DFT results

Compound & Space group & Case & Theory & Result \\
\hline
WTaO$_{4}$ & Cm, No. 8 & $\mathrm{v_{W}}^{0}$ defect, 36-atom supercell & r²SCAN & density of states within about 0.4 eV of the Fermi energy 0.251 states/eV per atom \\
L12 Pd$_{3}$Ti(311) surface & - & 3.5 Å thin film & r²SCAN & E$_{surf}$ 2.05 J/m2 \\